DFT results

Sn₃CaF₁₂ (space group C2/m) by r2SCAN meta-GGA -> net spin moment 0.0 μB per atom
Sc₂SrS₄ (space group Cmcm) by r2SCAN+rVV10 -> bulk modulus K 77 GPa
Sc₃TlS₅ (space group C2/m) by r2SCAN+rVV10 -> net spin moment 0.0 μB per atom
SrY4Si3O13 (space group P21/m) by r2SCAN meta-GGA -> formation energy from the elements -3.6 eV atom⁻¹
Ga₄ZnCo₅ (space group P4/mmm) by r2SCAN meta-GGA -> ρ 9.07 g cm⁻³, signed distance to the hull of all other phases (positive above) 19 meV atom⁻¹, cohesive energy per atom 3.79 eV atom⁻¹, DOS(EF) 0.28 per eV per atom
La2Se3 (space group R-3c) by HSE06 hybrid DFT -> volume 34 Å³/atom
Ru₃Sc₂Si (space group P6₃/mmc), (0001) surface plane by RPBE -> DFT-RPBE adsorption energy Ead of molecularly adsorbed N₂ -0.56 eV
Ca5Ag2N4 (space group P4/ncc) by r2SCAN meta-GGA -> volume 19 Å³/atom
Al₅As₃SeS₂ (space group Pmc2₁), (010) surface plane by r2SCAN+rVV10 -> specific surface energy 0.7 J m-2
CrBaP (space group P4/nmm) by r2SCAN+rVV10 -> energy cost of exfoliation per unit area (ΔE_exf) 35.0 meV/Å², exfoliation energy E_exf (dispersion term omitted) 26.0 meV/Å²
Hf₂ScBaN₄ (space group R3̄m), (0001) surface plane by r2SCAN meta-GGA -> work function 2.8 eV
Ni₁₄TiSi (space group C2/m) by r2SCAN meta-GGA -> net spin moment 0.4 μB per atom
CoNpC (space group P4₂/mmc) by r2SCAN meta-GGA -> shear modulus μ 49 GPa, Young's modulus (Y) 128 GPa
RuCa₁₅O₁₆ (space group Im3̄m) by the study of doping limits (r2SCAN, against HSE06's band edges) -> p-type pinning energy relative to the VBM -0.74 eV, EC − EF at the n-type doping limit 2.73 eV
Li₂H₄TeO₆ (space group C2/m) by HSE06 hybrid DFT -> calculated lowest direct bandgap 5.38 eV
Sn₅Cu₄Ni₂ (space group C2/c) by r2SCAN meta-GGA -> formation energy from the elements -0.1 eV atom⁻¹
TaThN₃ (space group Cmcm) by r2SCAN meta-GGA -> bulk modulus K 242 GPa
WMgRa₂O₆ (space group Fm3̄m) by r2SCAN meta-GGA -> net spin moment 0.0 μB per atom
SnAl₇Zn₇CuP₈S₈ (space group R3m) by r2SCANh -> formation energy from the elements -0.8 eV atom⁻¹
V₅O₆ (space group Cm) by HSE06 hybrid DFT -> maximum magnetic moment on an individual atom 2.16 μ_B, magnetic polarization J 0.10 T, magnetic energy difference ΔE = E_other − EFM (lowest-energy other order) -196 meV per magnetic atom
AlTiAu₂ (space group Fm3̄m) by r2SCAN meta-GGA -> volume 16 Å³/atom
GaCo₄Ti₃ (space group R3̄m), (011̄8) surface plane by r2SCAN meta-GGA -> specific surface energy 2.4 J m-2
LaKSiO₄ (space group P2₁/c), (011) surface plane by r2SCAN meta-GGA (remark: on (011), next to K, La and O) -> r²SCAN barrier height Eb for dissociative chemisorption of gaseous H₂ 0.34 eV, Ea(H₂* dissociation, r2SCAN) 0.44 eV, transition-state energy ETS for dissociative adsorption of H₂ (r²SCAN) 0.34 eV
IrTi₈Al₁₅O₄₀ (space group P1), (101) surface plane by r2SCAN meta-GGA -> specific surface energy 1.4 J m-2